Computed values

1. TaGe2 [P6222], (11-20) surface, 4.1 Å film: DFT-LDA (remark: doubtful: it includes the strain energy of another functional's geometry) specific surface energy 1.73 J m⁻²
2. ZrTiSi2 [Pmn21], (100) surface, 3.7 Å film: DFT-LDA (remark: doubtful: it includes the strain energy of another functional's geometry) specific surface energy 2.26 J m⁻²
3. CuAl(010) surface [P21/m], 6.0-Å-thick slab: HSE12 (remark: doubtful: it includes the strain energy of another functional's geometry) specific surface energy 1.32 J m⁻²
4. Sn3Pd2PtY3(10-10) surface [P-62m], 6.4-Å-thick slab: r2SCAN+SOC (remark: doubtful: it includes the strain energy of another functional's geometry) specific surface energy 1.34 J m⁻²